Simulation summary

Crystal	Symmetry	Method	Computed E_onset − Eg [eV]	Threshold energy for direct absorption of 10 per micrometer [eV]	α_direct at λ = 589 nm [per μm]	Photovoltaic efficiency limit of a 0.5 μm film from direct optical transitions [%]
trigonal K₂Tl₄O₇	P3̄1m, no. 162	r2SCAN shifted to the HSE06 gap	0.21	2.28	8.9	26.8